Relaxed structures from a DFT study of the reaction O-Cu(dmap)* + H2 → O-CuH* + Hdmap (co-reactant's ligand exchange; following O-H* + Cu(dmap)2 → O-Cu(dmap)* + Hdmap; the grafted Cu is bonded to one O and one OH of the surface; dmap = 1-dimethylamino-2-propoxo) on α-cristobalite SiO2(101) with 4.9 single silanols per nm²

They can include metastable forms and reference structures, such as a clean host or a free molecule. Learned potentials proposed many of the starting structures, and made any amorphous part.

A slab (CuH16O64Si32, net moment 1 μB), relaxed in r2SCAN+rVV10 with the first 40 atoms held:
113
Lattice="12.8567 0 0 -2.0524 12.6918 0 0 0 25" pbc="T T F"
H 7.08 2.814 6
H 3.353 5.987 6
H -0.375 9.16 6
H 8.755 12.333 6
H 1.73 0.184 6.474
H 10.859 3.357 6.474
H 7.132 6.53 6.474
H 3.405 9.703 6.474
O 5.86 1.102 7.332
O 2.133 4.275 7.332
O 11.262 7.448 7.332
O 7.535 10.621 7.332
Si 6.589 2.542 7.355
Si 2.862 5.715 7.355
Si -0.866 8.888 7.355
Si 8.264 12.061 7.355
Si 2.254 0.294 7.843
O 9.266 0.518 7.774
Si 11.383 3.467 7.843
O 5.539 3.691 7.774
Si 7.656 6.64 7.843
O 1.812 6.864 7.774
Si 3.929 9.813 7.843
O 10.942 10.037 7.774
O 0 2.816 7.898
O 9.129 5.989 7.898
O 5.402 9.162 7.898
O 1.675 12.335 7.898
Si 5.232 0.017 8.345
O 2.383 1.84 8.29
Si 1.505 3.19 8.345
O 11.512 5.013 8.29
Si 10.634 6.363 8.345
O 7.785 8.186 8.29
Si 6.907 9.536 8.345
O 4.058 11.358 8.29
O 7.806 2.577 8.414
O 4.078 5.75 8.414
O 0.351 8.923 8.414
O 9.48 12.096 8.414
Si 5.378 4.895 8.848
Si 9.101 1.718 8.857
O 10.409 2.669 8.866
O 6.682 5.847 8.866
Si 1.648 8.065 8.854
O 2.955 9.015 8.863
Si 10.781 11.239 8.859
O -0.775 12.197 8.863
O 5.231 0.675 9.819
O 1.54 3.813 9.832
O 10.673 6.987 9.829
O 6.949 10.161 9.828
O 1.437 7.485 10.346
O 8.872 1.167 10.359
O 5.177 4.337 10.352
O 10.605 10.689 10.368
O 1.839 11.603 11.221
Si 4.626 0.346 11.274
O 0.119 2.123 11.262
Si 0.881 3.548 11.274
O 9.259 5.298 11.266
Si 10.031 6.725 11.279
O 5.513 8.486 11.257
Si 6.302 9.902 11.278
O -0.14 4.741 11.625
O 9.005 7.921 11.617
O 5.282 11.104 11.612
O 3.57 1.508 11.704
Si 9.401 1.308 11.885
Si 5.705 4.516 11.869
Si 1.962 7.653 11.869
Si -1.741 10.847 11.903
O 10.88 0.681 11.999
O 7.171 3.879 12.049
O 3.44 7.015 12.018
O -0.261 10.245 12.092
O 9.525 2.861 12.337
O 5.817 6.064 12.321
O 2.091 9.198 12.301
O 5.82 0.426 12.355
Si 12.398 1.083 12.376
O 2.063 3.57 12.39
Si 8.709 4.252 12.381
O 11.198 6.74 12.398
Si 4.959 7.435 12.365
O 7.47 9.906 12.396
Si 1.292 10.609 12.41
O -1.66 12.403 12.354
Si 3.393 2.732 12.729
O 4.668 3.703 12.817
Si -0.344 5.875 12.769
O 0.952 6.833 12.835
Si 8.795 9.05 12.764
O 10.082 10.021 12.836
Si 5.051 12.222 12.766
O 8.402 0.49 12.861
O 1.607 11.307 13.81
O 12.572 1.733 13.852
O 8.95 4.884 13.863
O 5.176 8.057 13.853
H 12.28 2.638 14.004
H 8.66 5.79 14.027
H 4.861 8.951 14.03
O 3.159 2.032 14.225
O -0.576 5.121 14.194
O 8.562 8.286 14.183
O 4.73 11.478 14.175
H 3.777 11.407 14.345
H 11.382 5.173 14.538
H 7.675 8.367 14.549
Cu 2.918 0.07 14.611
H 2.603 2.512 14.849
H 2.078 0.302 15.819

A slab (CuH16O64Si32, net moment 1 μB), relaxed in r2SCAN+rVV10 with the first 40 atoms held:
113
Lattice="12.8567 0 0 -2.0524 12.6918 0 0 0 25" pbc="T T F"
H 7.08 2.814 6
H 3.353 5.987 6
H -0.375 9.16 6
H 8.755 12.333 6
H 1.73 0.184 6.474
H 10.859 3.357 6.474
H 7.132 6.53 6.474
H 3.405 9.703 6.474
O 5.86 1.102 7.332
O 2.133 4.275 7.332
O 11.262 7.448 7.332
O 7.535 10.621 7.332
Si 6.589 2.542 7.355
Si 2.862 5.715 7.355
Si -0.866 8.888 7.355
Si 8.264 12.061 7.355
Si 2.254 0.294 7.843
O 9.266 0.518 7.774
Si 11.383 3.467 7.843
O 5.539 3.691 7.774
Si 7.656 6.64 7.843
O 1.812 6.864 7.774
Si 3.929 9.813 7.843
O 10.942 10.037 7.774
O 0 2.816 7.898
O 9.129 5.989 7.898
O 5.402 9.162 7.898
O 1.675 12.335 7.898
Si 5.232 0.017 8.345
O 2.383 1.84 8.29
Si 1.505 3.19 8.345
O 11.512 5.013 8.29
Si 10.634 6.363 8.345
O 7.785 8.186 8.29
Si 6.907 9.536 8.345
O 4.058 11.358 8.29
O 7.806 2.577 8.414
O 4.078 5.75 8.414
O 0.351 8.923 8.414
O 9.48 12.096 8.414
Si 5.378 4.895 8.848
Si 9.103 1.717 8.855
O 10.408 2.67 8.867
O 6.682 5.847 8.866
Si 1.65 8.067 8.852
O 2.955 9.018 8.862
Si 10.779 11.237 8.852
O -0.776 12.196 8.865
O 5.241 0.676 9.82
O 1.506 3.808 9.838
O 10.68 6.989 9.828
O 6.954 10.171 9.824
O 10.588 10.655 10.347
O 8.886 1.146 10.352
O 5.18 4.335 10.352
O 1.456 7.503 10.351
O 5.548 8.475 11.25
O 1.84 11.609 11.213
Si 4.64 0.344 11.275
O 0.122 2.139 11.323
Si 0.878 3.567 11.303
O 9.291 5.295 11.276
Si 10.057 6.724 11.287
Si 6.324 9.898 11.277
O 9.016 7.911 11.625
O 5.29 11.084 11.627
O 3.587 1.505 11.715
O -0.13 4.76 11.683
Si 9.426 1.291 11.873
Si 5.734 4.51 11.862
Si 1.993 7.679 11.87
Si -1.728 10.804 11.867
O 10.902 0.652 11.994
O 7.199 3.87 12.023
O 3.467 7.031 12.017
O -0.248 10.19 12.026
O 9.549 2.843 12.308
O 5.841 6.056 12.317
O 2.136 9.227 12.304
O -1.617 12.367 12.291
O 5.828 0.404 12.364
Si 12.422 1.039 12.377
O 2.105 3.597 12.371
Si 8.737 4.235 12.374
O 11.222 6.755 12.403
Si 4.992 7.43 12.36
O 7.496 9.911 12.389
Si 1.282 10.604 12.384
Si 3.417 2.748 12.717
O 4.707 3.693 12.822
Si -0.309 5.919 12.815
O 0.979 6.889 12.841
Si 8.811 9.043 12.768
O 10.106 10.009 12.836
Si 5.072 12.214 12.769
O 8.422 0.481 12.853
O 5.225 8.052 13.848
O 1.501 11.327 13.796
O 12.569 1.681 13.86
O 8.966 4.825 13.87
H 8.772 5.752 14.047
H 4.902 8.942 14.029
O 3.157 2.051 14.219
O 8.571 8.309 14.2
O 4.775 11.485 14.193
O -0.446 5.298 14.299
H 3.833 11.439 14.408
Cu 2.736 0.109 14.455
H 0.095 1.118 14.545
H 11.613 4.796 14.492
H 7.659 8.318 14.508
H 2.654 2.584 14.846
H 1.625 0.317 15.445

A slab (CuH16O64Si32, net moment 1 μB), relaxed in r2SCAN+rVV10 with the first 40 atoms held:
113
Lattice="12.8567 0 0 -2.0524 12.6918 0 0 0 25" pbc="T T F"
H 7.08 2.814 6
H 3.353 5.987 6
H -0.375 9.16 6
H 8.755 12.333 6
H 1.73 0.184 6.474
H 10.859 3.357 6.474
H 7.132 6.53 6.474
H 3.405 9.703 6.474
O 5.86 1.102 7.332
O 2.133 4.275 7.332
O 11.262 7.448 7.332
O 7.535 10.621 7.332
Si 6.589 2.542 7.355
Si 2.862 5.715 7.355
Si -0.866 8.888 7.355
Si 8.264 12.061 7.355
Si 2.254 0.294 7.843
O 9.266 0.518 7.774
Si 11.383 3.467 7.843
O 5.539 3.691 7.774
Si 7.656 6.64 7.843
O 1.812 6.864 7.774
Si 3.929 9.813 7.843
O 10.942 10.037 7.774
O 0 2.816 7.898
O 9.129 5.989 7.898
O 5.402 9.162 7.898
O 1.675 12.335 7.898
Si 5.232 0.017 8.345
O 2.383 1.84 8.29
Si 1.505 3.19 8.345
O 11.512 5.013 8.29
Si 10.634 6.363 8.345
O 7.785 8.186 8.29
Si 6.907 9.536 8.345
O 4.058 11.358 8.29
O 7.806 2.577 8.414
O 4.078 5.75 8.414
O 0.351 8.923 8.414
O 9.48 12.096 8.414
Si 5.379 4.895 8.847
Si 9.102 1.716 8.853
O 10.409 2.669 8.865
O 6.681 5.847 8.866
Si 1.648 8.066 8.857
O 2.955 9.016 8.863
Si 10.779 11.24 8.851
O -0.774 12.195 8.865
O 5.244 0.666 9.824
O 1.55 3.811 9.833
O 10.65 6.991 9.832
O 6.951 10.164 9.827
O 8.887 1.133 10.345
O 5.185 4.32 10.345
O 1.441 7.507 10.359
O 10.578 10.682 10.351
O 0.123 2.116 11.244
O 1.869 11.583 11.227
Si 4.65 0.328 11.28
Si 0.894 3.537 11.274
O 9.297 5.291 11.296
Si 10.038 6.732 11.302
O 5.52 8.492 11.262
Si 6.322 9.9 11.284
O -0.126 4.724 11.636
O 5.3 11.1 11.627
O 3.58 1.483 11.705
O 9.009 7.916 11.674
Si 9.428 1.295 11.863
Si 5.728 4.513 11.857
Si 1.968 7.659 11.885
Si -1.733 10.832 11.867
O 10.905 0.655 11.993
O 7.187 3.866 12.041
O 3.447 7.023 12.02
O -0.259 10.206 12.005
Si 12.424 1.061 12.343
O 9.562 2.852 12.268
O 5.823 6.06 12.29
O 2.092 9.2 12.349
O -1.607 12.394 12.311
O 5.832 0.408 12.374
O 2.079 3.538 12.39
Si 8.724 4.232 12.384
O 11.235 6.755 12.39
Si 4.972 7.432 12.362
O 7.489 9.904 12.396
Si 1.268 10.597 12.393
Si 3.424 2.722 12.711
O 4.685 3.702 12.809
Si -0.331 5.865 12.774
O 0.963 6.83 12.846
Si 8.819 9.07 12.807
O 10.099 10.056 12.837
Si 5.083 12.223 12.773
O 8.427 0.499 12.853
O -0.278 1.791 13.795
O 1.452 11.336 13.802
O 8.799 4.848 13.878
O 5.199 8.019 13.859
H 4.983 8.94 14.044
O 3.237 2.001 14.212
H -0.476 4.192 14.244
O -0.641 5.141 14.196
H 9.659 5.102 14.231
O 4.802 11.495 14.201
O 8.673 8.454 14.291
H 3.866 11.452 14.437
Cu 2.652 0.099 14.461
H 0.164 1.272 14.484
H 7.863 7.975 14.489
H 2.989 2.568 14.949
H 1.528 0.419 15.402
